Q: What does HSE06+rVV10 on r²SCAN+rVV10 geometries give for single Sr atom on freestanding pristine monolayer GaSe (adsorption site, 64-atom periodic sheet)?
A: The highest occupied molecular orbital (HOMO) energy with respect to the vacuum on the atom's side of the sheet is -4.23 eV and the lowest unoccupied level relative to vacuum on the atom side is -2.40 eV.

Q: What does r2SCAN give for a tin dopant on a gallium site adjacent to an indium vacancy in IGZO [P2/m, #10] (ordered-cation cell, In site, coordination number 6 (O), d_avg = 2.19 Å, M = 2 μB (q = 0), M = 1 μB (q = -1)) (remark: one charge is never the lowest (negative U); the same atoms are lower as another defect; such values missed their lab check)?
A: The energy of the effective phonon mode at charge 0, 1D configuration coordinate for the 0/-1 transition is 22 meV, the ΔE_rel at q = -1, initial geometry q = 0 is 0.41 eV, the Huang–Rhys factor S for relaxation in charge state -1 from the geometry of charge state 0 is 9.8, the energy of the effective phonon mode at charge -1, 1D configuration coordinate for the 0/-1 transition is 24 meV and the PL FWHM (0 K, electron capture, initial charge 0) is 0.35 eV.

Q: What does ωB97M-V/C-PCM//B3LYP-D4 give for the aqueous cleavage of the Nb-O bond of NbO(OH)2-ONbO(OH)2 (a cluster model of Nb2O5) by HF2⁻ (3 further explicit waters, etchant at 1 mol/L, an alternative to the lowest path found, a path on which the metal first binds the new group) (remark: this method missed its lab check; rough, as a constrained structure stands in for a saddle; the metal has fewer neighbors than in many solids, so may react far more easily than its film; the metal may hold too few waters; ωB97M-V's barriers on metals are below measured ones; forms with a further bridge, which can be much lower, were left out)?
A: The maximum Gibbs energy rise from the reactants or any minimum to a later transition state at 25 °C is 66.4 kJ/mol.

Q: What does DD-PBE0 give for a-In-Ga-O (In:Ga = 1:1) containing an O_i defect (site hosting a peroxide anion at net defect charge 0, cation–O distances 1.90 Å (Ga), 2.18 and 2.53 Å (both In) for one atom, 2.13 and 2.43 Å (both In) for the other) (remark: a learned potential made the glass; not checked against measurements, and a related check on crystals missed; a single hole may be bound too weakly; one site in one model; a lower form of another sort isn't counted)?
A: The E_c − ε(−/2−) is 1.98 eV and the ε(−/2−) − E_v is 1.52 eV.

Task: estimate the HSE06 result for a hafnium dopant on an aluminum site adjacent to an aluminum vacancy in corundum (alumina) (charge -3, spin 1/2, about C1 symmetry, nucleus: Al with 6 O at 1.83 to 1.99 Å, 2.92 Å from the atom with the most spin).
Answer: e²qQ/h of ²⁷Al 2.46 MHz, asymmetry parameter η 0.37, net unpaired spin inside the atomic Voronoi polyhedron 0.009 electrons, net s-electron spin within the atom's projector augmented-wave sphere 0.002 electrons and d-projected spin magnetization within the atom's PAW sphere 0.003 electrons

Task: estimate the r2SCAN result for a chlorine interstitial in rutile (titanium dioxide).
Answer: distance between Cl and its nearest neighbor O in the +3 charge state 1.56 Å

Q: What does HISS + transition-state theory with a kT/h prefactor give for a near-interface O vacancy in the Al-doped HfO2/SiO2/Si(001) gate stack (0.8 Å into the amorphous SiO2 from interface 2, the first interface of SiO2 with HfO2, total charge 0, reaction: Si-Si + a free H atom → Si• + H-Si, or a bridge of H) (remark: one path at one site in one model; may include a change elsewhere in the stack; not checked against measurements)?
A: The zero-point-corrected log10 of the reverse reaction rate in s⁻¹ at 125 °C is 3.1 and the zero-point-corrected log10 of the reverse reaction rate in s⁻¹ at 400 °C is 7.4.

Task: estimate the r2SCAN result for a bismuth dopant on a gallium site in gallium arsenide (most favourable atomic arrangement for each defect charge).
Answer: ε(2+/+) − E_v 0.04 eV, ∂(ε(+2/+1) − E_VBM)/∂P 3 meV/GPa and ∂(E_CBM − ε(+2/+1))/∂P 107 meV/GPa